DFT results

| Crystal | Space group | System | Functional | Remark | Result |
|---|---|---|---|---|---|
| beta-Ga2O3 | C2/m | Li on Ga's site next to a vacancy of O, charge +1, spin 1/2, on the Ga site with 4 O at a mean 1.84 Å and the O site with 3 Ga at a mean 1.91 Å, about C1 symmetry, nucleus: O with 3 Ga at 1.86 to 1.90 Å, 2.9 Å from the atom with the most spin | HSE06 | - | net p spin on the atom (in its PAW sphere) 0.024 electrons |
| oxygen-doped cubic BN (space group F-43m), 1.56% N-site substitution, 1.3×10²¹ cm⁻³ | - | periodic array of neutral dopants, at the undoped r2SCAN lattice, no spin-orbit coupling | TASK on r2SCAN geometries | the same calculation in HSE06 missed its lab check | calculated change in the band gap (undoped host with as many electrons in jellium) -0.031 eV; optical effective mass (undoped host with as many electrons in jellium) 0.396 m_e; unscreened plasma energy (undoped host with as many electrons in jellium) 2.15 eV |
| hydroxylated monoclinic HfO2(-111) slab carrying 2.3 bridging and 2.3 terminal OH groups per square nanometer | - | band of the O-H stretch of hydrogen-bonded OH bonded to two Hf (2 modes per cell) at the reacting site before the step O-H* + SiCl4 → O-SiCl3* + HCl, 1.3 nm² cell | PBEsol | not checked against measurements; rough, from few k-points | infrared intensity (per cell, summed over both in-plane directions) 5000 km/mol |
| an extra Ge atom in amorphous Si2N2O | - | charge 0, mean over cells' lowest sites | r2SCAN | this method missed its lab check; a learned potential made the glass; the guest binds to a flaw of the glass in some cells | distance from Ge to its nearest atom 1.83 Å |
| 4H-silicon carbide | - | Cl–P complex (Cl_C–P_C), 4H polytype, charge 0, on the C site with 4 Si at 1.88 to 1.90 Å and the C site with 4 Si at 1.89 Å | r2SCAN | such values missed their lab check | initial-state C 1s binding-energy shift from the perfect crystal (mean over 2 atoms 3.5 Å from the defect's centre) 0.42 eV; initial-state C 1s binding-energy shift from the perfect crystal (mean over 2 atoms 4.1 Å from the defect's centre, the lower in value of 2 sorts there) 0.14 eV; initial-state C 1s binding-energy shift from the perfect crystal (mean over 2 atoms 4.1 Å from the defect's centre, the higher in value of 2 sorts there) 0.39 eV; initial-state C 1s binding-energy shift from the perfect crystal (mean over 2 atoms 4.5 Å from the defect's centre) 0.36 eV |
| OH-functionalized Si(111) surface with one group bonded to each top-layer Si | - | band of the Si-O stretch of OH bonded to Si (4 modes per cell) at the reacting site after the step O-H* + SiMe3(NMe2) → O-SiMe3* + HNMe2, 1.2 nm² cell | r2SCAN+rVV10 | not checked against measurements; an idealized termination; the product may have lower forms | infrared intensity (per cell, field normal to the surface) 85 km/mol |
| α-cristobalite SiO2(101) with 4.9 single silanols per nm² | - | band of the rock of CH3 bonded to Al (5 modes per cell) at the reacting site after the step O-SiMe3* + Al2Me6 → O-Al2Me5* + SiMe4 (earlier: SiMe3(NMe2) binds at O-H and loses NMe2 as HNMe2), 1.6 nm² cell | rev-vdW-DF2 | such values missed their lab check in r2SCAN+rVV10; the product may have lower forms; less sure, as it couples to atoms that were held | harmonic wavenumber (intensity-weighted mean) 607 cm-1 |
| WSi2 (tungsten disilicide) | - | step edge parallel to [3-31] between (110) terraces, C11b structure, unreconstructed, one layer high, from the vicinal (5 4 -3) surface with terraces 10.2 Å wide | LDA on rescaled PBEsol geometries | the same calculation in r2SCAN+rVV10 missed its lab check | step formation energy per period 1110 meV; step formation energy per length 142.0 meV/Å |
| V_Si near the polar-face nitrided SiO2–4H-SiC interface | - | 3.2 Å into the 4H-SiC from interface 1, the Si face, (0001), of 4H-SiC against nitrided SiO2 | TASK | one site in one model; a metastable level in HSE06; the same calculation in HSE06 missed its lab check | transition level above valence band of 4H-SiC (-1/-2) 1.65 eV |
| AlMo3 | Pm-3n | substitutional Ni impurity at the Mo site (Ni_Mo) | optB86b-vdW on r2SCAN geometries | not checked against measurements | solution energy (against bulk Ni and bulk Mo) 1.10 eV |
| HCOOH* → COOH* + H* on Ru(0001) with 1.3 chd per nm² | - | 1.59 nm² cell, chd: 1,3-cyclohexadiene | harmonic transition-state theory on optB88-vdW//rev-vdW-DF2 | the same calculation in rev-vdW-DF2 missed its lab check on clean surfaces' barriers; the search may have missed a lower arrangement of the layer; any barrier to entering the layer is left out | log10 of the reaction probability per collision from the gas (300 °C, if the layer doesn't block it) 0.0 |
| cubic indium(III) oxide | - | C–F complex (C_O–F_O), charge -1, C1 symmetry, local vibrational mode: the 2nd highest of 3 | r2SCAN | its lab check passed, but had no case like this; may lie within the host's longitudinal optical band | isotope shift of the harmonic wavenumber (¹³C in place of ¹²C at the defect's C) -12.1 cm-1; isotope shift of the harmonic wavenumber (¹⁸O in place of ¹⁶O at a nearby O) -6.0 cm-1 |
| bilayer of GaSe-type GaInS2 (S-In-Ga-S from the bottom) on GaSe in AbbA AbbA stacking | - | sites lettered from the bottom, anions in capitals, strained to a common lattice | optB86b-vdW | not checked against measurements; sensitive to the choice of valence shells | energy relative to AbbA BccB stacking 70.68 meV per unit cell; interlayer spacing between the facing atomic planes 3.738 Å |
| wurtzite AlN | P63mc | Ag on Al's site, charge +1, 3 unpaired electrons, no free-carrier scattering, averaged over directions | r2SCAN + T-matrix and Boltzmann transport | this method missed its lab check on dopants that give free carriers; the defect's scattering is probably a little low; leaves out scattering by the defect's spin or reorientation | lattice thermal conductivity at 300 K (1e17 defects/cm³) 342 W/(m K); lattice thermal conductivity at 300 K (1e18 defects/cm³) 324 W/(m K); lattice thermal conductivity at 300 K (1e19 defects/cm³) 258 W/(m K); lattice thermal conductivity at 300 K (1e20 defects/cm³) 121 W/(m K); lattice thermal conductivity at 300 K (1e21 defects/cm³) 34.3 W/(m K) |
| ZnTe:N (F-43m, [N] = 1.1×10²¹ cm⁻³, 6.25% of the Te sublattice) | - | periodic array of neutral dopants, at the undoped r2SCAN+rVV10 lattice, no spin-orbit coupling | LAK on r2SCAN geometries | not checked against measurements | dopant scattering potential for holes (rms matrix element times cell volume, between states 0.73 Å⁻¹ apart and 0.23 eV from the band edge) 74 eV Å³ |
| NH2/NH-terminated β-Si3N4(0001) (6.0 NH2 nm⁻², 6.0 NH nm⁻²) | - | band of the scissor of NH2 bonded to Si (one mode per cell) at the reacting site after the step N-Hf(NH2)(NMe2)2* + NH3 → N-Hf(NH2)2(NMe2)* + HNMe2 (earlier: Hf(NMe2)4 binds at N-H and loses NMe2 as HNMe2, then NH3 replaces the grafted group's NMe2 with NH2, releasing HNMe2), 1.5 nm² cell | rev-vdW-DF2 | not checked against measurements; the product may have lower forms | infrared intensity (per cell, field normal to the surface) 3.1 km/mol |
| C (carbon) | Fd-3m | Be at a substitutional site (Be_C), charge 0, spin 1, about Cs symmetry, nucleus: C with 3 C at 1.50 to 1.51 Å and 1 Be at 1.74 Å, with the most spin, mean of 2 alike | HSE06 | - | principal ¹³C hyperfine value (smallest in size) 15.7 MHz; principal ¹³C hyperfine value (middle in size) 17.0 MHz; principal ¹³C hyperfine value (largest in size) 83.0 MHz; core-polarization part of the isotropic ¹³C hyperfine coupling -25.5 MHz |
| low-density a-InGaZnO4 (ρ = 4.75 g/cm³) | - | O atom (neighbours Ga at 1.85 Å (which has 3 O), Ga at 1.90 Å (4 O), Zn at 2.07 Å (4 O); 3.34 Å from the defect) at an O vacancy holding one H (charge 0; as H on metal; the missing O was bonded to 2 In, 1 Ga and 1 Zn; nearest metals In at 1.9 Å, In at 2.5 Å, Zn at 2.6 Å, Ga at 2.9 Å and Zn at 3.4 Å) | LAK on r2SCAN geometries | not checked against measurements; a learned potential made the glass; it may ionize in a larger cell; this form is never the stable one in HSE06 | isotropic ¹⁷O hyperfine coupling -90.0 MHz; principal ¹⁷O hyperfine value (smallest in size) -81.0 MHz; principal ¹⁷O hyperfine value (middle in size) -81.0 MHz; principal ¹⁷O hyperfine value (largest in size) -108 MHz |
| amorphous ternary oxide containing indium and zinc in a mole ratio of 5 to 1 | - | In atom (bonded to 6 O; 2.99 Å from the defect) at an O vacancy holding one H (charge -1; as H on metal; the missing O was bonded to 4 In; nearest metals In at 1.7 Å, In at 2.4 Å, In at 2.4 Å, In at 2.8 Å and Zn at 3.4 Å) | r2SCAN | not checked against measurements; a learned potential made the glass; metals trap two of the electrons, and in HSE06 such forms are almost never as stable as charge +1; without the cell's charged background, about 0.2 eV higher per unit of positive charge; with the core hole its sign may differ | initial-state In 1s binding-energy shift (relative to its element's mean in the defect-free film) 0.04 eV; initial-state In 1s binding-energy shift (relative to the same atom without the defect) -0.17 eV |
| rutile germania | - | substitutional Mn impurity at the Ge site (Mn_Ge), charge -1, spin 2, about D2h symmetry, nucleus: O with 2 Ge at 1.81 Å and 1 Mn at 2.04 Å, 2.04 Å from the atom with the most spin, mean of 2 alike | PBEsol on HSE06 geometries | - | isotropic ¹⁷O hyperfine coupling a -27.9 MHz; axial ¹⁷O hyperfine coupling b (A∥ = a + 2b) -0.69 MHz; quadrupole coupling eQVzz/h of ¹⁷O 6.91 MHz; net spin on the atom (in its Voronoi cell) 0.055 electrons |
| P replacing Si at the (103)[010] STGB in C11b MoSi2 | - | one solute atom per 0.99 nm² | r2SCAN | not checked against measurements | segregation energy from a substitutional site in bulk MoSi2 (negative if bound) (most stable site) 0.01 eV |
| clean InP(110) surface | - | neutral Be atom on In's site, 1.47 nm² cell | r2SCAN+rVV10 | this method missed its lab check; may include the trapping of the dopant's carrier | segregation energy from the sixth atomic layer to the top atomic layer (negative if favourable) -0.19 eV; segregation energy from the sixth atomic layer to the second atomic layer (negative if favourable) -0.13 eV; segregation energy from the sixth atomic layer to the third atomic layer (negative if favourable) -0.04 eV; segregation energy from the sixth atomic layer to the fourth atomic layer (negative if favourable) -0.03 eV |
| rhombohedral LAO | R-3c | Hf–vacancy complex (Hf_Al–V_O), in its lowest form at each charge | HSE06 | rough, as the host's stress is far from linear; the supercell may bias an open shell's anisotropy; not checked against measurements | change in formation energy at a hydrostatic volume change of -1.5% (charge 0) 240 meV; change in formation energy at a hydrostatic volume change of +1.5% (charge 0) -236 meV; change in formation energy at +2% biaxial strain in the (001) plane (charge 0) -548 meV; change in formation energy at -1% strain under uniaxial stress along [100] in the most favourable orientation (charge 0) 10 meV; change in formation energy at +1% strain under uniaxial stress along [100] in the most favourable orientation (charge 0) -75 meV |
| amorphous In-Ga-Zn oxide (In:Ga:Zn = 4:2:3) | - | O atom (bonded to 2 In, 1 Ga and 1 Zn; to 2 In and 1 Ga without the defect; 3.13 Å from the defect) at an O vacancy holding two H (charge 0; as two H on metals; the missing O was bonded to 1 In, 1 Ga and 2 Zn; nearest metals Ga at 1.6 Å, Zn at 1.9 Å, In at 2.5 Å, Zn at 2.7 Å and Zn at 3.4 Å) | r2SCAN | such values missed their lab check; a learned potential made the glass | quadrupole coupling C_Q of ¹⁷O 2.65 MHz; field-gradient asymmetry η 0.79 |